Q: What does DFT-r2SCAN give for a cobalt atom occupying a silicon lattice site in β-SiC (ground-state configuration in each charge state) (remark: not checked against measurements)?
A: The minimum principal component of the elastic dipole tensor for q = 0 (positive = expansive) is -1.4 eV, the intermediate principal elastic dipole component, charge 0 (sign convention: positive = expansive) is -1.3 eV and the largest principal value of the elastic dipole tensor in charge state 0 (positive for lattice expansion) is 6.2 eV.

Q: What does DFT-PBEsol give for the Σ43 (335)[1-10] symmetric tilt grain boundary in fcc Rh (remark: the same calculation in r2SCAN missed its lab check; a lower structure may exist; may depend on the cell's size)?
A: The γ$_{GB}$ is 1.332 J/m2.

Q: What does DFT-r2SCAN give for an O atom (bonded to 1 In and 3 Ga; 2.75 Å from the defect) at an O vacancy holding one H (charge -1; as H on metal; the missing O was bonded to 1 In, 1 Ga and 1 Zn; nearest metals In at 1.9 Å, Ga at 2.1 Å, Zn at 2.1 Å, Ga at 2.8 Å and Ga at 3.2 Å) in InGaZnO$_4$ in the amorphous state (remark: not checked against measurements; a learned potential made the glass; it may ionize in a larger cell; metals trap two of the electrons, and in HSE06 such forms are almost never as stable as charge +1; without the cell's charged background, about 0.2 eV higher per unit of positive charge; with the core hole its sign may differ)?
A: The initial-state O 1s core-level shift (CLS) from the mean O binding energy in the defect-free film is 0.28 eV and the defect-induced initial-state shift in the O 1s binding energy of the same atom is 0.08 eV.

Task: estimate the DFT-r2SCAN result for an O atom (bonded to 2 In and 2 Zn; 2.71 Å from the defect) at interstitial H (charge -1; as a hydroxyl; nearest metals Zn at 2.5 Å, Ga at 2.8 Å, In at 2.8 Å, In at 3.0 Å and In at 3.0 Å) in amorphous mixed oxide of indium, gallium and zinc in the atomic proportions 2:1:1 (remark: not checked against measurements; a learned potential made the glass; it may ionize in a larger cell; metals trap two of the electrons, and in HSE06 such forms are almost never as stable as charge +1; without the cell's charged background, about 0.2 eV higher per unit of positive charge; with the core hole its sign may differ).
Answer: initial-state O 1s core-level shift (CLS) from the mean O binding energy in the defect-free film -0.38 eV and defect-induced initial-state shift in the O 1s binding energy of the same atom -0.27 eV

Task: estimate the DFT-r2SCAN result for TiN [Fm$\bar{3}$m] (relaxed [111] tensile loading at a fixed hydrostatic pressure of 8 GPa, with the pressurized crystal as the stress and strain reference) (remark: past the first instability in r2SCAN).
Answer: lateral strain ε$_{lat}$ normal to the plane containing the load axis and [1$\bar{1}$0] at 20% longitudinal tensile strain -3.6 %, lateral strain ε$_{lat}$ normal to the plane containing the load axis and [1$\bar{1}$0] at 22.5% longitudinal tensile strain -3.8 %, lateral strain ε$_{lat}$ normal to the plane containing the load axis and [1$\bar{1}$0] at 25% longitudinal tensile strain -4.0 %, lateral strain ε$_{lat}$ normal to the plane containing the load axis and [1$\bar{1}$0] at 27.5% longitudinal tensile strain -4.2 %, lateral strain ε$_{lat}$ normal to the plane containing the load axis and [1$\bar{1}$0] at 30% longitudinal tensile strain -4.3 % and lateral strain ε$_{lat}$ normal to the plane containing the load axis and [1$\bar{1}$0] at 32.5% longitudinal tensile strain -4.4 %

Q: What does rev-vdW-DF2//r2SCAN+rVV10 give for the etch step (*Ge)2(*GeH)Si(OH) + H2O(g) + H2O(g) → (*Ge)(*GeH)Si(OH)2 + *GeH + H2O(g) (H2O breaking the Si-Ge back bond, with a second H2O as the proton's relay) on H/Si$_{0.5}$Ge$_{0.5}$(100)-(2×1) at a coverage of one H on each dimer atom (at the Si atom initially bonded to one O (1.66 Å) and three Ge (2.39, 2.39, 2.46 Å), 2.39 Å bond cleaved, 1.22 nm² surface cell) (remark: r2SCAN+rVV10 missed its lab check on barriers; one random arrangement of the alloy)?
A: The reaction barrier measured from the adsorbed initial state is 1.34 eV, the ΔE$_{TS}$ vs. isolated reactants is 0.43 eV and the backward activation energy E$_a$,b (adsorbed products as reference) is 1.08 eV.

Task: estimate the r2SCAN+rVV10//rev-vdW-DF2 result for a CuAl(100) slab [C2/m] (outer planes as cut: Al/Al/Cu/Cu at depths of 0.0/0.3/1.2/1.3 Å, axes: 12.1 × 4.1 × 6.9 Å) (remark: not checked against measurements).
Answer: E$_{surf}$ (at mid-range chemical potentials) 1.79 J/m2

Q: What does r2SCAN-D4//ωB97X-D3(BJ) give for dissociative electron attachment to gas-phase NH$_2$OH forming OH⁻ and NH$_2$ (parent molecule: hydroxylamine) (remark: not checked against measurements)?
A: The minimum energy thermochemically required for the reaction at 0 K is 0.82 eV.

Task: estimate the r2SCAN+rVV10 result for rock salt-type AlN:Sc (29.2% of cations) (no applied stress, one SQS realization with cell contents Al$_{34}$Sc$_{14}$N$_{48}$).
Answer: volume per cation 18.40 Å3

Q: What does PBE0-D3(BJ)//ωB97X-D3(BJ) give for the gas-phase electron-impact dissociative ionization e + MoCl$_2$Br$_2$ → MoClBr$_2$⁺ + Cl + 2e (remark: not checked against measurements)?
A: The minimum energy thermochemically required for the reaction at 0 K is 12.20 eV.

Q: What does HSE06 ΔSCF on r2SCAN geometries give for a sulfur–vacancy defect pair (S$_{\mathrm{O}}$–Va$_{\mathrm{O}}$) in m-HfO$_2$ (charge 0, on the O site with 3 Hf at 2.04 to 2.14 Å, atom: Hf with 5 O at 2.03 to 2.32 Å and 1 S at 2.36 Å, 2.2 Å from the defect) (remark: such values missed their lab check, which had only other elements; the frozen core may make Hf's shifts 10 to 20% too large)?
A: The change in hafnium 4f binding energy from its perfect-crystal value is -1.09 eV.

Task: estimate the ωB97M-V//r2SCAN+rVV10 result for the etch step (*Si)SiCl3 + HCl(g) → *SiH + SiCl4(g) (HCl breaking the last Si-Si back bond; once the site has reacted with 2 HCl) on Si(111) with one H on each top Si atom (1.15 nm² surface cell) (remark: not checked against measurements; other bonds change too; the product probably lies well above its usual form).
Answer: reaction energy from the separated reactants to the separated products -0.46 eV

Q: What does DFT-HSE06 give for an erbium atom occupying an antimony lattice site in orthorhombic Sb$_2$Se$_3$ [Pnma] (Wyckoff 4c, CN = 6 (Se), d$_{avg}$ = 2.95 Å)?
A: The highest stable charge state is 2 e.

Task: estimate the ωB97X-D3(BJ) result for gaseous InCl2(OEt)⁻ (doublet, anion of: dichloro(ethoxo)indium).
Answer: Hirshfeld charge of the indium atom 0.31 e, Hirshfeld atomic charge of each Cl -0.42 e, Hirshfeld charge on the ethoxy ligand -0.48 e, spin population (Hirshfeld) of the indium atom 0.72, unpaired spin population on each chlorine from Hirshfeld analysis 0.11 and ethoxy group spin population (Hirshfeld) 0.09

Q: What does DFT-PBEsol give for a nitrogen–vacancy defect pair (N$_{\mathrm{O}}$–Va$_{\mathrm{O}}$) in monoclinic ZrO$_2$ (at the lowest point of the migration energy curve) (remark: a rival form or path lies close; not checked against measurements)?
A: The relaxation volume in charge state -1 with the Fermi level at the valence band maximum is 2.2 Å3 and the relaxation volume in charge state -1 with the Fermi level at the conduction band minimum is 1.2 Å3.

Q: What does rev-vdW-DF2 give for GaEt3 adsorbed on bare Ru(0001) (undissociated, 0.99 molecules/nm²) (remark: the same calculation in r2SCAN+rVV10 missed its lab check; at best metastable, as a reacted form is lower in r2SCAN+rVV10)?
A: The ΔE$_{ads}$ (negative means binding) is -1.86 eV.